Cr₄Ba₃Na₂F₂₀ in P2₁/c
functional: r2SCAN+U
energy above hull: 0.0 meV/atom
density: 4.27 g/cm³